DFT results

rev-vdW-DF2 predicts that OOH on Ir(111) with 2.5 Me-amd nm⁻² preadsorbed (1.61 nm² cell, Me-amd: N,N'-dimethylacetamidinate) (remark: an adsorbed state may be short-lived) has a net charge of the adsorbed species by Bader analysis of -0.53 e, a ΔΦ_ads of 0.17 eV and a highest adsorbate normal-mode frequency (harmonic approximation) of 3073 cm^-1.
PW6B95-D3(BJ)//ωB97X-D3(BJ) predicts that the homogeneous gas-phase protolytic reaction between SiH2Cl2 and H2 producing SiH3Cl and HCl (remark: the same calculation in ωB97M-V missed its lab check on activation energies) has an activation enthalpy ΔH‡ at 298 K for the singlet pathway from isolated reactants of 211.1 kJ/mol.
PBEsol on r²SCAN geometries gives Y diffusion by exchange with a vacancy in OsAl [#221] (on Al's site, paired with a vacancy of Al, rich limits set by the pure elements or spontaneous vacancies, ignoring other compounds) (remark: the same calculation in r2SCAN missed its lab check; an upper bound; diffusion in real samples may be far faster) an Ea for diffusion, equilibrium cv, Os-rich of 5.96 eV and an Ea for diffusion, equilibrium cv, Al-rich of 6.66 eV.
HSE06 on r²SCAN geometries gives GaSb (F-43m) with 6.25% of the Ga atoms replaced by Si (1.1×10²¹ cm⁻³) (periodic array of neutral dopants, at the undoped r2SCAN+rVV10 lattice, no spin-orbit coupling) (remark: not checked against measurements) a carrier group velocity at the Fermi surface divided by that of the pristine host band, corrected for the array's zone folding of 1, a Bloch spectral weight of the unfolded band at the Fermi level EF of 85 %, a relative Si weight in the band's Fermi-surface states of 7.1 % and a pre-doping band weight on the replaced atom at EF of 2.9 %.
HSE06 predicts that an O atom (bonded to 2 Si at 1.61 Å with an angle of 139°; 5.4 Å into the amorphous SiO2 from the interface) in a stack of SiO2 on 3C-SiC(001) (remark: one small model of the interface) has an IAO atomic charge of oxygen in the electronic ground state of -0.94 e.
r2SCAN predicts that O diffusion along the coincidence interface of Rh(111) with β-Si3N4(0001) (matched at 25:3 surface cells, rotated by 30°, Si3N4 strained by 2% and 2%) (remark: this method missed its lab check; an idealized interface; metastable, as the host can rebuild around the defect) has a total activation energy for diffusion along [-101] of 2.12 eV, a total activation energy for diffusion along [1-21] of 2.12 eV, a change in diffusion activation energy from bulk to boundary (direction of lowest activation energy) of 0.59 eV and a segregation-corrected activation energy difference, Qgb + E_seg − Q_bulk (easiest direction) of -2.17 eV.
r2SCAN gives an O atom (bonded to 1 In and 2 Ga at 1.87 to 2.13 Å) in non-crystalline In-Ga oxide of metal composition In:Ga = 1:2 (defect-free, quenched sample 7) (remark: such values missed their lab check; a learned potential made the glass) a ¹⁷O quadrupolar coupling constant C_Q of 3.04 MHz and an asymmetry ηQ of the quadrupole coupling tensor of 0.76.
HSE06 on r²SCAN geometries gives the nearest metal to an H on metal at interstitial H (charge -1) in amorphous In-Zn oxide (In:Zn = 1:5) (remark: such values missed their lab check; a learned potential made the glass; some sites aren't minima in HSE06; some sites include a lasting rearrangement of the glass; most sites probably have a lower form) a ⁶⁷Zn QCC magnitude (C_Q), avg. of 22 sites where the metal is Zn of 20.3 MHz, a 22-site minimum of the magnitude of C_Q = eQV_zz/h for Zn-67 where the atom in question is Zn of 8.2 MHz, an upper end of the range of ⁶⁷Zn C_Q magnitudes across 22 sites occupied by zinc of 31.4 MHz, a spread (1 s.d.) in the absolute value of the nuclear quadrupole coupling constant C_Q of ⁶⁷Zn among 22 sites where the atom is zinc of 6.9 MHz, a magnitude of the ⁶⁷Zn quadrupole coupling constant C_Q (e²qQ/h), mean of 19 sites bonded to 3 O and 1 H of 19.3 MHz and a magnitude of the ⁶⁷Zn quadrupole coupling constant C_Q (e²qQ/h), mean of 3 sites bonded to 4 O and 1 H of 26.1 MHz.
LC-ωPBE-D3(BJ)/SMD//B3LYP-D4 predicts that the aqueous cleavage of the Ge-O bond of GeH2(GeH3)-OH (a cluster model of germanium) by water (3 further explicit waters, in pure water, associative path) (remark: this method missed its lab check) has a relative Gibbs energy of the pre-reactive complex (25 °C, separated reactants as zero) of 14.2 kJ/mol, a relative Gibbs energy of the intermediate adduct (25 °C, separated reactants taken as zero) of 101.3 kJ/mol and a ΔGPC relative to isolated reactants (T = 25 °C) of 16.4 kJ/mol.
PBEsol ΔSCF on r²SCAN+rVV10 geometries predicts that a surface S atom (bonded to H and Ge, and to Hf of the adsorbate; level with the adsorbate-free surface's top heavy atom) beside the adsorbed product of the step S-H* + HfCl4 → S-HfCl3* + HCl on dimerized Ge(100) (2×1) fully covered by SH/H pairs, one per dimer, with the SH groups in line along one side of the row (coverage 0.78 per nm²) (remark: its lab check passed, but had no case like this; the product may have lower forms) has a binding energy Eb of the sulfur 2p3/2 level with respect to the vacuum level of the surface without adsorbates (calibrated to one measured line) of 167.89 eV.
harmonic transition-state theory on optB88-vdW//rev-vdW-DF2 predicts that the reaction HCOOH* → HCO* + OH* on Mo(321) precovered with 2.4 (Cp) per nm² (1.67 nm² cell) (remark: the same calculation in rev-vdW-DF2 missed its lab check on clean surfaces' barriers; the layer has a lower arrangement that the search missed; any barrier to entering the layer is left out) has a log₁₀ of the reaction probability per gas-surface collision at 300 °C, without blocking by the layer of 0.0.
r2SCAN gives the 10 non-hydroxyl O atoms (those within 4 Å of the defect) at interstitial H (charge -1; as a hydroxyl; nearest metals Ga at 2.3 Å, Zn at 2.6 Å, Ga at 2.6 Å, In at 2.8 Å and In at 2.8 Å) in amorphous multicomponent oxide with In, Ga and Zn cations in a mole ratio of 2:1:3 (remark: not checked against measurements; a learned potential made the glass; metals trap two of the electrons, and in HSE06 such forms are almost never as stable as charge +1; includes a lasting rearrangement of the glass; without the cell's charged background, about 0.2 eV higher per unit of positive charge) an average initial-state O 1s BE shift vs. the same atoms in the defect-free cell of 0.14 eV.
RPBE on r²SCAN geometries gives interstitial Pd (Pd_i) diffusion in tungsten (W) [#223] (remark: not checked against measurements; activation energies built on it missed their lab check) a migration barrier in all three dimensions of 0.43 eV.
B3LYP-D4/C-PCM gives aqueous Si–O hydrolysis (cluster: SiF3-OSi(OH)3, model for: SiO2, reagent: H2O, assisting species: HF) (3 further explicit waters, etchant at 1 mol/L, associative path) (remark: this method missed its lab check; another of the molecules may react from a side branch more easily) a free energy rise between the two structures that determine the ωB97M-V barrier (25 °C) of 30.4 kJ/mol.
LDA gives Sr5Ti4O13 (Ruddlesden-Popper) ((001) film clamped to the lattice of LaNiO3, space group Ccce, the ideal Ruddlesden-Popper cell's axes a ≤ b, single domain at 0 K and fixed strain) (remark: the same calculation in r2SCAN+rVV10 missed its lab check) a mean static relative permittivity of 71.0, a static out-of-plane permittivity of 66.5, a static dielectric constant ε0 in the a direction of 73.3, a static dielectric constant along b of 73.3 and a zero-frequency relative permittivity for E ∥ c of 66.5.
r2SCAN predicts that an O atom (bonded to 3 In; 3.39 Å from the defect) at an O vacancy (charge +2; the missing O was bonded to 1 In and 2 Zn; nearest metals Zn at 2.0 Å, Zn at 2.1 Å, In at 2.3 Å, Zn at 3.2 Å and In at 3.6 Å) in non-crystalline In-Zn oxide of metal composition In:Zn = 5:1 (remark: such values missed their lab check; a learned potential made the glass) has a ¹⁷O quadrupolar coupling constant C_Q of 4.60 MHz and an asymmetry ηQ of the quadrupole coupling tensor of 0.35.
r2SCAN gives Be_Ta in LiNbO3-type lithium tantalate (remark: this charge state isn't settled) a shortest Be–O separation, defect charge +3 of 1.53 Å, a Be off-site displacement, q = +3 of 1.34 Å, a shortest Be–O separation, defect charge +2 of 1.54 Å, a Be off-site displacement, q = +2 of 1.25 Å, a shortest Be–O separation, defect charge +1 of 1.60 Å and a Be off-site displacement, q = +1 of 0.89 Å.
LAK on r²SCAN geometries predicts that an O atom (bonded to 2 In and 2 Zn; 2.70 Å from the defect) at an O vacancy holding one H (charge -1; as H on metal; the missing O was bonded to 1 In and 3 Zn; nearest metals Zn at 1.3 Å, In at 2.0 Å, Zn at 2.1 Å, Zn at 2.3 Å and Zn at 3.1 Å) in non-crystalline In-Zn oxide of metal composition In:Zn = 1:3 (remark: such values missed their lab check; a learned potential made the glass; it may ionize in a larger cell; metals trap two of the electrons, and in HSE06 such forms are almost never as stable as charge +1; the sign means little, as η is near 1) has a ¹⁷O quadrupolar coupling constant C_Q of -2.50 MHz.
PBE0-D3(BJ) on r²SCAN+rVV10 geometries predicts that one He atom in As2Se3 in the amorphous state (at one cell's lowest site, centred 2.81 Å from the nearest atom of the undisturbed glass, closest contact He to Se 3.12 Å) (remark: not checked against measurements; a learned potential made the glass) has a ΔE_sol (free gas → dissolved state, negative if exothermic) of 0.00 eV.
r²SCAN+rVV10 gives the reaction Mg(tfac)* + F* + Htfac(g) → Mg(tfac)2* + HF(g) (tfac = trifluoroacetylacetonate) at a top Mg atom (originally bonded to 5 F) on MgF2(110) (1.58 nm² cell) (remark: not checked against measurements; a state may be metastable) a reaction energy for uptake of the ligand of 0.46 eV.
PBEsol predicts that the band of the Si-O stretch of OH bonded to Hf and Si (mixed with the torsion of OH bonded to Si; 2 modes per cell) at the reacting site before the step Hf-O-H* + SiH(NMe2)3 → Hf-O-SiH(NMe2)2* + HNMe2 (earlier: HfCl4 binds at O-H and loses Cl as HCl, then H2O replaces the grafted group's Cl with OH, releasing HCl (three times)) on α-cristobalite SiO2(101) with a single-silanol density of 4.9 nm⁻² (1.6 nm² cell) (remark: not checked against measurements) has an IR band intensity per simulation cell (electric field along the surface normal) of 55 km/mol.
rev-vdW-DF2 gives the band of the bend of OH bonded to Si (2 modes per cell) at the reacting site before the step O-H* + MoO2Cl2 → O-MoO2Cl* + HCl on 2×1-reconstructed (100) face of silicon with each row consisting of identically oriented OH–Si–Si–H dimers (1.2 nm² cell) (remark: not checked against measurements) an IR band intensity per simulation cell (electric field along the surface normal) of 37 km/mol.
HSE06 gives Rh on Zn's site in wurtzite ZnO [P63mc] (charge +2, spin 1/2, about Cs symmetry, nucleus: O with 1 Rh at 1.89 Å and 3 Zn at 2.06 to 2.11 Å, 1.89 Å from the atom with the most spin) an oxygen-17 hyperfine interaction tensor eigenvalue closest to zero of 3.30 MHz, an intermediate-magnitude principal value of the ¹⁷O hyperfine tensor of 10.8 MHz, a ¹⁷O HFC principal value Aii (greatest in magnitude) of -38.9 MHz and a core contribution to the ¹⁷O Fermi contact term of 10.2 MHz.
r2SCAN gives an unsupported (10-10) film with a thickness of 2.91 nm, made of Cu2Al3 [#164] (25 atomic layers, both faces Al-terminated, 300 K, current along [0001]) (remark: not checked against measurements) a ballistic-limit G/W (chemical potential shift Δμ = -0.2 eV) of 14.6 G₀/nm, a ballistic-limit G/W (chemical potential shift Δμ = -0.1 eV) of 13.0 G₀/nm, a ballistic-limit G/W (chemical potential shift Δμ = +0.1 eV) of 13.0 G₀/nm and a ballistic-limit G/W (chemical potential shift Δμ = +0.2 eV) of 11.9 G₀/nm.